Relaxed structures from a DFT study of interstitial Si near the interface of HfO2/SiO2 on Si(001)

They can include metastable forms and reference structures, such as a clean host or a free molecule. Learned potentials proposed many of the starting structures, and made any amorphous part.

A periodic cell (H4Hf33O130Si123, charge -1, net moment 1 μB), relaxed in r2SCAN:
290
Lattice="10.8885 0 0 0 10.8885 0 1.0762 -0.3654 37.9438" pbc="T T T"
O 2.849 2.776 0.156
O 8.31 8.159 0.19
Si 9.466 9.303 0.23
Si 4.038 3.892 0.269
Si 1.593 1.77 0.418
Si 2.007 7.085 0.353
Si 4.099 9.435 0.401
Si 7.2 7.008 0.473
Si 7.516 1.835 0.551
Si 9.184 3.624 0.589
Si 0.243 8.188 1.522
Si 2.83 0.097 1.611
Si 5.68 2.824 1.638
Si 8.497 0.062 1.695
Si 3.037 5.509 1.704
Si 5.634 8.242 1.72
Si 0.102 2.815 1.845
Si 8.309 5.43 1.785
Si 4.272 1.43 2.968
Si 9.782 6.846 2.984
Si 1.524 9.578 2.986
Si 7.034 9.625 3.026
Si 1.562 4.213 3.057
Si 6.923 4.154 3.148
Si 4.34 6.86 3.112
Si 9.782 1.346 3.182
Si 5.632 0.081 4.372
Si 2.928 2.797 4.367
Si 8.348 2.759 4.43
Si 0.213 5.546 4.43
Si 2.91 8.244 4.374
Si 8.4 8.223 4.357
Si 0.256 0.004 4.483
Si 5.641 5.527 4.52
Si 1.6 1.434 5.781
Si 6.978 1.421 5.774
Si 4.244 4.149 5.794
Si 9.728 4.151 5.766
Si 1.563 6.908 5.774
Si 7.049 6.898 5.796
Si 4.28 9.603 5.753
Si 9.728 9.561 5.785
Si 8.357 0.058 7.112
Si 0.207 2.792 7.13
Si 5.638 2.803 7.124
Si 2.899 5.539 7.133
Si 5.654 8.256 7.135
Si 2.948 0.083 7.15
Si 8.384 5.512 7.154
Si 11.089 8.227 7.154
Si 9.706 1.429 8.479
Si 4.31 1.461 8.502
Si 1.543 4.189 8.496
Si 6.993 4.151 8.501
Si 4.281 6.879 8.493
Si 9.732 6.878 8.521
Si 1.561 9.601 8.495
Si 7.017 9.614 8.507
Si 11.05 0.053 9.833
Si 2.955 2.861 9.824
Si 5.689 0.123 9.854
Si 8.342 2.779 9.865
Si 5.634 5.515 9.864
Si 11.066 5.521 9.888
Si 8.36 8.236 9.876
Si 2.937 8.256 9.861
Si 1.564 1.466 11.063
Si 9.661 4.165 11.225
Si 1.552 6.899 11.217
Si 6.981 6.874 11.229
Si 4.344 9.644 11.174
Si 7.008 1.446 11.306
Si 4.302 4.177 11.281
Si 9.691 9.604 11.262
Si 2.958 0.179 12.404
Si 11.094 2.762 12.433
Si 8.274 5.498 12.634
Si 2.931 5.59 12.594
Si 11.082 8.25 12.595
Si 5.688 8.303 12.58
Si 8.325 0.037 12.691
Si 5.658 2.817 12.698
Si 1.639 9.718 13.739
Si 1.539 4.124 13.78
Si 9.798 1.425 13.874
Si 9.693 6.869 13.934
Si 4.22 7.068 13.932
Si 4.255 1.397 13.96
Si 6.925 4.191 14.166
Si 6.997 9.56 14.159
Si 10.894 5.253 15.102
Si 0.544 0.303 15.163
Si 2.645 2.615 15.17
Si 8.722 2.989 15.202
Si 3.252 8.871 15.193
Si 5.084 10.475 15.242
Si 5.694 5.962 15.33
Si 8.209 7.894 15.469
O 1.56 1.488 15.666
O 9.796 4.148 15.688
O 6.982 6.863 15.798
H 0.776 5.92 16.173
O 8.39 2.004 16.481
O 3.123 3.404 16.51
O 11.149 10.312 16.519
H 5.36 0.005 16.646
O 4.678 5.95 16.616
O 2.46 8.729 16.651
O 8.939 8.125 16.924
Si 1.281 9.488 17.507
O 6.837 3.57 17.726
O 0.945 4.016 17.932
Si 8.043 2.51 17.983
Si 2.528 3.66 18.007
O 10.009 5.942 18.017
Si 9.82 7.551 18.178
O 11.239 8.353 18.218
Si 4.672 5.855 18.259
O 9.321 3.343 18.542
O 2.017 10.517 18.521
O 3.343 4.937 18.613
Si 10.47 4.503 18.661
Si 6.625 4.861 18.718
O 2.722 2.262 18.803
O 7.48 1.349 18.935
O 4.829 7.264 19.089
Si 2.077 0.942 19.509
O 9.015 7.799 19.578
O 11.408 1.293 19.833
O 6.644 9.88 19.928
Si 7.518 0.338 20.233
O 10.713 4.715 20.225
O 9.144 0.149 20.429
Hf 5.839 8.141 20.595
O 2.881 0.62 20.854
Si 10.402 0.956 21.037
Si 6.54 4.616 20.958
Si 9.069 7.886 21.201
O 6.37 6.218 21.356
O 5.21 3.84 21.506
O 7.058 1.027 21.608
O 7.875 4.018 21.602
O 3.387 5.741 21.659
O 7.59 8.278 21.818
O 10.159 8.816 21.815
O 10.113 2.328 21.922
Hf 9.816 4.378 21.915
O 9.223 6.42 21.939
O 4.332 8.213 21.909
O 1.667 7.758 22.01
O 2.755 3.144 22.234
O 11.09 0.18 22.284
Si 3.866 4.3 22.25
Si 3.095 7.18 22.337
O 4.958 10.643 22.689
Hf 3.219 0.951 22.783
Hf 0.704 9.168 23.123
O 11.345 4.812 23.192
Hf 7.548 6.576 23.28
O 2.567 9.919 23.363
Hf 6.47 0.853 23.492
O 4.892 2.111 23.691
O 1.604 1.728 23.809
O 6.474 4.951 23.835
Hf 10.467 1.462 23.943
O 3.811 4.593 23.892
O 8.432 1.944 24.012
O 8.902 4.823 24.004
O 3.356 7.186 24.001
Hf 4.517 9.185 24.038
O 5.898 7.526 24.05
Hf 1.855 3.738 24.215
O 11.49 7.753 24.626
O 10.643 10.526 24.727
Hf 10.441 5.975 24.783
O 8.723 7.383 24.752
O 6.313 10.087 24.767
Hf 7.538 3.549 24.988
Hf 5.055 5.889 24.995
O 3.757 0.362 25.121
O 10.983 3.031 25.271
O 1.383 5.439 25.532
O 6.584 1.61 25.565
Hf 4.553 2.205 25.771
O 2.71 2.989 25.962
O 5.622 4.003 25.969
Hf 2.186 7.293 25.982
O 3.729 8.758 25.959
O 6.697 6.261 26.356
O 3.774 6.008 26.516
O 8.607 9.718 26.512
O 9.762 5.962 26.637
Hf 6.832 -0.256 26.683
Hf 8.292 7.548 26.756
O 1.286 9.075 26.849
Hf 10.53 10.375 26.779
O 1.452 0.734 26.867
O 8 3.707 26.905
Hf 3.041 10.441 26.863
O 9.924 1.403 27.039
Hf 0.931 2.676 27.163
O 4.716 0.837 27.396
O 6.454 8.826 27.538
Hf 6.503 4.866 27.882
O 9.978 7.913 28.019
O 1.963 6.885 28.069
O 7.276 1.057 28.191
O 10.374 3.874 28.218
O 2.213 3.778 28.348
Hf 8.863 2.447 28.361
O 4.895 3.61 28.453
Hf 3.375 5.448 28.487
O 8.014 6.131 28.567
Hf 9.94 5.823 28.754
O 2.794 9.668 28.845
O 5.221 6.358 28.857
O 10.629 10.298 28.875
Hf 0.848 8.475 28.956
Hf 5.593 1.799 29.198
O 0.928 1.835 29.368
O 7.287 3.412 29.402
Hf 5.752 8.313 29.363
O 5.398 10.467 29.717
O 3.715 1.472 29.917
O 11.071 6.913 30.117
Hf 2.362 2.947 30.204
O 9.273 1.845 30.275
O 2.92 5.098 30.393
O 7.371 8.212 30.35
Hf 3.569 10.326 30.513
Hf 10.895 0.462 30.575
O 9.529 4.635 30.755
O 4.392 8.436 30.887
O 0.962 9.336 30.874
O 5.849 2.463 31.25
Hf 7.92 3.209 31.375
O 1.937 0.833 31.629
O 1.057 3.675 31.659
Si 7.71 8.393 31.916
Si 10.575 4.485 31.964
O 3.501 3.36 32.084
O 7.076 4.896 32.078
Hf 11.168 7.847 32.109
O 9.173 7.832 32.179
O 9.885 0.059 32.283
O 2.392 7.192 32.264
O 7.461 9.932 32.33
Si 4.831 2.575 32.517
Hf 2.512 5.165 32.451
O 7.822 1.691 32.644
O 11.23 5.799 32.627
O 6.508 7.566 32.737
O 3.218 9.819 32.715
Si 8.415 0.226 32.925
O 4.255 1.108 32.934
O 4.73 5.924 32.95
Hf 4.064 7.934 32.932
Si 2.748 0.454 33.006
O 9.773 3.576 33.083
Si 6.379 5.917 33.08
O 5.442 3.306 33.849
O 11.199 8.708 33.91
O 1.928 0.762 34.335
O 2.435 5.194 34.427
O 7.191 5.828 34.501
O 8.265 0.059 34.558
Si 9.985 3.436 34.731
O 3.424 7.618 34.811
O 11.507 2.878 35.088
O 9.262 7.465 35.239
O 8.79 2.511 35.275
O 9.637 4.91 35.295
Si 10.76 8.139 35.34
Si 1.956 1.951 35.444
O 3.486 2.537 35.35
Si 5.112 2.797 35.37
Si 2.447 6.46 35.426
O 6.198 1.573 35.539
Si 8.486 6.06 35.461
Si 7.811 1.243 35.556
O 11.829 6.992 35.739
O 5.438 3.818 36.61
O 10.802 9.238 36.579
O 1.858 1.278 36.922
O 2.876 5.91 36.905
O 7.862 6.016 36.967
O 8.152 0.791 37.066
H 5.819 9.647 37.135
H 10.76 3.69 37.213
O 4.09 7.936 37.874

A periodic cell (H4Hf33O130Si123, charge -2), relaxed in r2SCAN:
290
Lattice="10.8885 0 0 0 10.8885 0 1.0762 -0.3654 37.9438" pbc="T T T"
O 2.857 2.75 0.118
O 8.324 8.126 0.164
Si 4.038 3.871 0.293
Si 9.467 9.283 0.263
Si 1.603 1.75 0.433
Si 2.015 7.071 0.388
Si 4.112 9.404 0.427
Si 7.208 6.99 0.502
Si 7.518 1.815 0.587
Si 9.186 3.59 0.618
Si 0.25 8.17 1.542
Si 2.836 0.071 1.618
Si 8.498 0.036 1.717
Si 5.681 2.804 1.655
Si 3.04 5.484 1.724
Si 5.645 8.215 1.747
Si 8.314 5.405 1.798
Si 0.113 2.783 1.86
Si 4.277 1.404 2.979
Si 9.791 6.817 2.998
Si 1.535 9.555 3.001
Si 1.57 4.181 3.076
Si 4.351 6.829 3.135
Si 7.046 9.594 3.052
Si 9.794 1.313 3.201
Si 6.928 4.13 3.163
Si 5.639 0.055 4.375
Si 8.354 2.73 4.422
Si 2.937 2.764 4.371
Si 0.222 5.517 4.435
Si 2.918 8.217 4.375
Si 8.416 8.189 4.364
Si 0.271 -0.029 4.491
Si 5.652 5.497 4.532
Si 1.618 1.4 5.785
Si 6.99 1.393 5.772
Si 4.259 4.107 5.797
Si 9.736 4.115 5.762
Si 1.577 6.875 5.774
Si 7.069 6.865 5.801
Si 9.746 9.522 5.791
Si 4.291 9.571 5.753
Si 2.963 0.048 7.144
Si 8.369 0.025 7.089
Si 0.221 2.758 7.109
Si 5.649 2.759 7.119
Si 2.917 5.502 7.114
Si 8.404 5.477 7.145
Si 0.217 8.186 7.148
Si 5.671 8.223 7.116
Si 9.719 1.394 8.45
Si 4.325 1.413 8.507
Si 1.566 4.149 8.471
Si 7.007 4.115 8.481
Si 4.302 6.844 8.469
Si 9.753 6.836 8.522
Si 1.58 9.559 8.483
Si 7.038 9.576 8.486
Si 11.057 0.013 9.79
Si 5.706 0.057 9.841
Si 8.358 2.74 9.822
Si 2.964 2.823 9.803
Si 5.657 5.488 9.831
Si 2.965 8.212 9.829
Si 11.106 5.474 9.862
Si 8.377 8.207 9.852
Si 1.562 1.417 11.027
Si 4.326 4.15 11.24
Si 9.687 4.119 11.174
Si 6.999 6.849 11.205
Si 1.599 6.854 11.192
Si 4.368 9.568 11.172
Si 9.716 9.57 11.239
Si 7.039 1.393 11.26
Si 2.964 0.123 12.341
Si 11.074 2.691 12.389
Si 11.123 8.21 12.544
Si 5.686 2.775 12.61
Si 8.343 5.49 12.553
Si 2.982 5.557 12.58
Si 5.698 8.228 12.607
Si 8.34 -0.009 12.665
Si 1.535 4.08 13.674
Si 1.687 9.645 13.711
Si 4.272 1.359 13.852
Si 9.805 1.357 13.884
Si 9.737 6.859 13.898
Si 7.013 4.146 14.017
Si 4.273 6.969 14.026
Si 7.012 9.531 14.145
Si 2.632 2.553 15.018
Si 10.939 5.218 15.029
Si 0.574 0.22 15.124
Si 8.748 2.989 15.152
Si 3.309 8.835 15.187
Si 5.098 10.484 15.182
Si 5.864 5.812 15.294
Si 8.256 7.888 15.436
O 1.582 1.427 15.586
O 9.853 4.116 15.651
O 7.104 6.775 15.743
H 0.849 5.834 16.115
O 3.074 3.357 16.37
O 8.241 2.189 16.499
O 11.21 10.287 16.532
H 5.329 0.115 16.559
O 5.121 5.501 16.722
O 2.52 8.715 16.66
O 8.964 8.12 16.915
Si 1.305 9.409 17.499
O 6.495 3.592 17.75
Si 2.619 3.406 17.918
Si 7.883 2.782 17.957
O 10.089 5.949 17.971
O 1.097 4.002 18.075
Si 5.339 4.676 18.082
Si 9.833 7.538 18.16
O 11.266 8.282 18.197
O 2.716 1.927 18.544
O 9.236 3.537 18.472
O 3.856 4.23 18.601
Si 10.531 4.532 18.63
Si 5.955 9.131 18.692
O 1.947 10.313 18.679
O 7.448 1.647 19.007
O 5.996 5.501 19.308
Si 2.091 0.805 19.506
O 9.063 7.766 19.597
O 0.609 1.368 19.899
O 6.729 10.209 19.966
O 10.722 4.762 20.212
Si 7.596 0.68 20.27
O 9.178 0.354 20.404
Si 6.358 5.15 20.839
O 2.935 0.606 20.861
Si 10.44 1.097 21.061
O 7.813 4.529 21.147
Si 9.162 8.01 21.2
Hf 5.856 8.701 21.242
O 5.251 4.11 21.45
O 6.265 6.604 21.571
O 10.309 8.983 21.625
O 7.113 1.242 21.684
O 3.243 5.759 21.705
Hf 9.726 4.506 21.833
O 10.057 2.458 21.926
O 7.783 8.539 21.956
O 9.302 6.598 22.066
O 4.085 8.248 22.066
O 2.822 3.136 22.19
Si 3.869 4.35 22.221
O 1.496 7.675 22.206
O 11.051 0.302 22.333
Si 2.953 7.155 22.456
O 5.111 10.506 22.579
Hf 3.203 0.985 22.776
O 11.295 4.828 23.166
Hf 11.534 9.244 23.155
Hf 7.547 6.649 23.319
O 2.513 9.971 23.354
Hf 6.501 0.866 23.533
O 4.884 2.057 23.641
O 1.606 1.79 23.774
O 3.823 4.59 23.879
O 6.464 5.005 23.852
Hf 10.438 1.546 23.96
O 8.407 1.998 24.032
O 8.853 4.875 23.956
O 3.293 7.156 24.116
O 5.859 7.582 24.122
Hf 4.446 9.193 24.096
Hf 1.836 3.796 24.184
O 11.429 7.829 24.701
O 10.599 10.599 24.739
Hf 10.419 6.029 24.752
O 8.698 7.447 24.796
O 6.27 10.117 24.816
Hf 7.509 3.604 25.015
Hf 5.025 5.908 25.018
O 3.757 0.341 25.088
O 10.984 3.072 25.274
O 1.353 5.472 25.504
O 6.563 1.645 25.56
Hf 4.526 2.217 25.746
O 2.698 3.018 25.937
O 5.591 4.006 25.97
Hf 2.144 7.31 26.024
O 3.695 8.776 26.019
O 6.684 6.267 26.373
O 3.748 6.013 26.547
O 8.591 9.757 26.54
O 9.751 5.985 26.623
Hf 6.812 -0.239 26.715
Hf 8.279 7.574 26.787
Hf 10.514 10.413 26.794
O 1.445 0.769 26.853
O 7.985 3.741 26.922
O 1.268 9.117 26.888
Hf 3.02 10.469 26.899
O 9.918 1.443 27.049
Hf 0.928 2.711 27.169
O 4.681 0.888 27.384
O 6.447 8.842 27.555
Hf 6.496 4.9 27.914
O 9.963 7.932 28.031
O 1.94 6.905 28.1
O 7.256 1.106 28.191
O 10.372 3.903 28.217
O 2.216 3.797 28.348
Hf 8.859 2.479 28.383
O 4.886 3.661 28.485
Hf 3.37 5.471 28.519
O 8.011 6.155 28.583
Hf 9.94 5.847 28.761
O 5.214 6.39 28.878
O 2.772 9.716 28.872
O 10.605 10.327 28.885
Hf 0.823 8.505 28.985
Hf 5.584 1.85 29.216
O 0.916 1.859 29.366
O 7.283 3.444 29.418
Hf 5.743 8.341 29.39
O 5.395 10.501 29.707
O 3.708 1.505 29.916
O 11.054 6.932 30.127
Hf 2.344 2.969 30.219
O 9.265 1.869 30.283
O 2.893 5.108 30.409
O 7.363 8.228 30.366
Hf 3.577 10.363 30.537
Hf 10.884 0.485 30.593
O 9.525 4.653 30.758
O 4.385 8.471 30.897
O 0.92 9.357 30.894
O 5.836 2.492 31.255
Hf 7.913 3.234 31.404
O 1.928 0.851 31.625
O 1.041 3.68 31.675
Si 7.699 8.404 31.937
Si 10.562 4.496 31.977
O 3.488 3.373 32.093
O 7.059 4.92 32.083
Hf 11.155 7.862 32.146
O 9.16 7.838 32.19
O 9.87 0.086 32.291
O 2.381 7.205 32.27
O 7.454 9.946 32.335
Si 4.819 2.59 32.531
Hf 2.499 5.176 32.482
O 7.799 1.7 32.638
O 11.222 5.81 32.636
O 3.191 9.831 32.716
O 6.492 7.583 32.75
Si 8.4 0.242 32.943
O 4.245 1.107 32.9
Si 2.73 0.47 33.013
O 4.716 5.94 32.957
Hf 4.043 7.947 32.963
O 9.746 3.59 33.084
Si 6.366 5.933 33.101
O 5.434 3.308 33.859
O 11.176 8.723 33.929
O 1.91 0.776 34.333
O 2.432 5.206 34.441
O 7.178 5.838 34.511
O 8.252 0.07 34.565
Si 9.969 3.441 34.748
O 3.404 7.625 34.819
O 11.497 2.884 35.075
O 9.245 7.471 35.234
O 3.474 2.542 35.326
O 8.77 2.514 35.265
O 9.624 4.919 35.29
Si 5.102 2.8 35.393
Si 10.74 8.148 35.368
O 6.185 1.568 35.534
Si 1.945 1.957 35.461
Si 8.472 6.067 35.487
Si 2.432 6.464 35.459
Si 7.799 1.244 35.585
O 11.808 6.986 35.722
O 5.434 3.818 36.619
O 10.802 9.235 36.599
O 1.859 1.272 36.922
O 2.859 5.91 36.921
O 7.85 6.011 36.981
O 8.15 0.79 37.08
H 10.739 3.643 37.226
H 5.835 9.611 37.157
O 4.109 7.903 37.874

A periodic cell (H4Hf33O130Si123, charge -2), relaxed in r2SCAN:
290
Lattice="10.8885 0 0 0 10.8885 0 1.0762 -0.3654 37.9438" pbc="T T T"
O 2.858 2.764 0.164
O 8.319 8.148 0.195
Si 9.473 9.294 0.231
Si 4.045 3.883 0.275
Si 1.6 1.761 0.426
Si 2.013 7.076 0.354
Si 4.109 9.424 0.409
Si 7.206 7 0.479
Si 7.521 1.825 0.555
Si 9.192 3.613 0.598
Si 0.252 8.181 1.524
Si 2.838 0.087 1.617
Si 5.688 2.816 1.644
Si 8.505 0.053 1.698
Si 3.043 5.501 1.707
Si 5.643 8.233 1.73
Si 8.316 5.421 1.789
Si 0.11 2.804 1.854
Si 4.283 1.42 2.974
Si 9.792 6.836 2.988
Si 1.533 9.567 2.992
Si 7.046 9.615 3.033
Si 1.572 4.203 3.065
Si 4.349 6.848 3.118
Si 9.791 1.334 3.189
Si 6.933 4.144 3.155
Si 5.644 0.071 4.378
Si 8.358 2.748 4.435
Si 2.939 2.786 4.373
Si 0.224 5.537 4.434
Si 2.92 8.233 4.379
Si 8.413 8.212 4.362
Si 0.267 -0.007 4.488
Si 5.651 5.516 4.526
Si 1.613 1.422 5.786
Si 6.991 1.41 5.782
Si 4.257 4.136 5.801
Si 9.74 4.139 5.771
Si 1.575 6.896 5.78
Si 7.062 6.887 5.801
Si 9.742 9.547 5.792
Si 4.293 9.591 5.758
Si 8.371 0.046 7.117
Si 0.221 2.78 7.134
Si 5.651 2.789 7.131
Si 2.912 5.526 7.138
Si 5.668 8.244 7.139
Si 2.962 0.071 7.155
Si 8.398 5.5 7.158
Si 0.215 8.214 7.16
Si 4.324 1.446 8.511
Si 9.721 1.416 8.483
Si 7.009 4.138 8.507
Si 1.558 4.176 8.501
Si 4.297 6.866 8.498
Si 9.747 6.864 8.528
Si 1.578 9.586 8.5
Si 7.033 9.601 8.512
Si 11.067 0.039 9.835
Si 2.97 2.849 9.831
Si 5.705 0.107 9.862
Si 8.36 2.766 9.869
Si 5.651 5.502 9.869
Si 11.082 5.505 9.894
Si 2.956 8.242 9.865
Si 8.375 8.222 9.882
Si 1.577 1.452 11.068
Si 9.678 4.149 11.233
Si 1.572 6.884 11.22
Si 7 6.859 11.237
Si 4.366 9.623 11.184
Si 7.027 1.434 11.309
Si 4.32 4.164 11.288
Si 9.709 9.591 11.267
Si 2.978 0.166 12.402
Si 11.107 2.743 12.443
Si 8.292 5.482 12.641
Si 2.95 5.577 12.601
Si 11.102 8.234 12.597
Si 5.706 8.278 12.598
Si 8.345 0.027 12.695
Si 5.681 2.808 12.703
Si 1.662 9.703 13.735
Si 1.559 4.105 13.78
Si 9.807 1.414 13.892
Si 9.717 6.851 13.937
Si 4.277 1.383 13.957
Si 4.245 7.034 13.957
Si 6.944 4.181 14.18
Si 7.028 9.545 14.161
Si 10.919 5.233 15.107
Si 0.565 0.287 15.16
Si 2.671 2.602 15.174
Si 8.727 2.977 15.229
Si 3.283 8.856 15.184
Si 5.112 10.461 15.234
Si 5.71 5.929 15.375
Si 8.241 7.879 15.476
O 1.583 1.472 15.653
O 9.819 4.131 15.688
O 6.995 6.868 15.758
H 0.819 5.898 16.163
O 8.371 2.007 16.502
O 3.155 3.382 16.508
O 11.178 10.297 16.512
H 5.379 -0.007 16.639
O 2.499 8.732 16.638
O 4.716 5.895 16.659
O 8.98 8.099 16.922
Si 1.313 9.473 17.5
O 6.944 3.719 17.722
Si 8.038 2.579 18
Si 2.588 3.64 18.023
O 1.006 4.002 17.955
O 10.108 5.93 18.003
Si 9.866 7.524 18.179
O 11.287 8.329 18.191
Si 4.778 5.802 18.333
O 9.402 3.296 18.538
O 2.038 10.498 18.522
O 3.426 4.875 18.645
Si 10.516 4.484 18.666
Si 6.895 5.129 18.691
O 2.76 2.22 18.789
O 7.45 1.42 18.954
O 4.757 7.268 19.113
Si 2.093 0.925 19.503
O 9.124 7.83 19.59
O 11.425 1.286 19.822
O 6.634 9.895 19.899
Si 7.508 0.351 20.206
O 10.724 4.707 20.236
O 9.141 0.153 20.378
Hf 5.813 8.134 20.559
O 2.882 0.603 20.858
Si 6.489 4.645 20.861
Si 10.392 0.954 21.004
Si 9.071 7.89 21.204
O 6.274 6.227 21.399
O 5.187 3.84 21.488
O 7.076 1.005 21.612
O 7.805 4.095 21.648
O 3.338 5.74 21.663
O 7.573 8.254 21.776
O 10.07 2.32 21.89
Hf 9.761 4.371 21.885
O 4.31 8.22 21.915
O 10.104 8.843 21.885
O 9.236 6.427 21.953
O 1.642 7.774 22.008
O 2.738 3.144 22.233
Si 3.855 4.302 22.234
O 11.085 0.192 22.262
Si 3.071 7.186 22.326
O 4.946 10.647 22.686
Hf 3.208 0.955 22.777
Hf 0.692 9.183 23.124
O 11.298 4.791 23.181
Hf 7.5 6.521 23.213
O 2.56 9.928 23.368
Hf 6.461 0.851 23.479
O 4.883 2.114 23.685
O 1.587 1.733 23.801
Hf 10.449 1.471 23.908
O 3.793 4.591 23.886
O 6.438 4.928 23.874
O 8.418 1.943 24.015
O 8.873 4.808 24.008
O 3.325 7.186 23.997
O 5.879 7.509 24.045
Hf 4.509 9.171 24.014
Hf 1.833 3.747 24.193
O 11.46 7.768 24.625
Hf 10.407 5.984 24.744
O 8.675 7.363 24.726
O 10.628 10.547 24.721
O 6.299 10.085 24.761
Hf 7.52 3.545 24.99
Hf 5.03 5.891 24.995
O 3.738 0.374 25.123
O 10.963 3.021 25.265
O 1.35 5.449 25.507
O 6.564 1.611 25.563
Hf 4.53 2.214 25.75
O 3.709 8.76 25.946
O 2.686 2.998 25.952
O 5.596 4.002 26.008
Hf 2.159 7.297 25.963
O 6.659 6.274 26.377
O 3.74 6.009 26.516
O 8.591 9.719 26.5
O 9.737 5.967 26.613
Hf 6.821 -0.248 26.668
Hf 8.271 7.541 26.714
O 1.27 9.083 26.843
Hf 10.514 10.38 26.765
O 1.437 0.737 26.874
O 7.978 3.71 26.914
Hf 3.03 10.446 26.85
O 9.908 1.403 27.05
Hf 0.912 2.68 27.141
O 4.691 0.86 27.399
O 6.423 8.847 27.535
Hf 6.479 4.87 27.888
O 9.965 7.914 27.999
O 1.926 6.882 28.06
O 7.256 1.061 28.19
O 10.358 3.878 28.212
O 2.19 3.786 28.342
Hf 8.844 2.454 28.356
O 4.865 3.633 28.5
Hf 3.352 5.457 28.48
O 8.003 6.122 28.57
Hf 9.927 5.833 28.725
O 2.785 9.661 28.838
O 5.193 6.375 28.86
Hf 0.829 8.479 28.942
O 10.612 10.299 28.874
Hf 5.571 1.801 29.193
O 0.915 1.839 29.381
O 7.266 3.408 29.408
Hf 5.735 8.325 29.355
O 5.374 10.473 29.723
O 3.695 1.471 29.926
O 11.042 6.923 30.114
Hf 2.352 2.957 30.193
O 9.255 1.841 30.276
O 7.354 8.222 30.348
O 2.886 5.114 30.392
Hf 3.54 10.325 30.51
Hf 10.879 0.465 30.567
O 9.516 4.622 30.764
O 4.379 8.441 30.892
O 0.962 9.337 30.869
O 5.841 2.449 31.259
Hf 7.908 3.204 31.369
O 1.923 0.826 31.64
O 1.052 3.67 31.666
Si 7.698 8.399 31.912
Si 10.568 4.478 31.966
O 3.5 3.371 32.076
O 7.068 4.893 32.085
Hf 11.157 7.847 32.095
O 9.161 7.842 32.179
O 9.878 0.055 32.285
O 2.38 7.196 32.268
O 7.449 9.937 32.335
Hf 2.499 5.167 32.444
Si 4.82 2.577 32.519
O 11.22 5.799 32.621
O 7.822 1.697 32.657
O 6.502 7.568 32.738
O 3.214 9.82 32.728
Si 8.409 0.228 32.927
Hf 4.055 7.936 32.926
Si 2.735 0.454 33.013
O 4.237 1.119 32.954
O 4.725 5.926 32.953
O 9.779 3.573 33.098
Si 6.373 5.92 33.08
O 5.432 3.307 33.854
O 11.193 8.7 33.908
O 1.919 0.759 34.347
O 2.428 5.193 34.427
O 7.187 5.831 34.504
O 8.264 0.057 34.562
Si 9.985 3.435 34.742
O 3.42 7.618 34.815
O 11.507 2.877 35.108
O 9.259 7.462 35.245
O 8.793 2.508 35.29
O 9.633 4.907 35.309
Si 10.759 8.134 35.337
O 3.483 2.534 35.365
Si 5.109 2.794 35.373
Si 2.445 6.458 35.423
O 6.198 1.571 35.543
Si 1.954 1.946 35.455
Si 8.481 6.058 35.465
Si 7.811 1.239 35.559
O 11.827 6.989 35.744
O 5.439 3.812 36.616
O 10.803 9.232 36.58
O 1.862 1.269 36.933
O 2.878 5.906 36.904
O 7.857 6.015 36.973
O 8.149 0.784 37.071
H 5.83 9.637 37.145
H 10.77 3.683 37.224
O 4.102 7.924 37.879
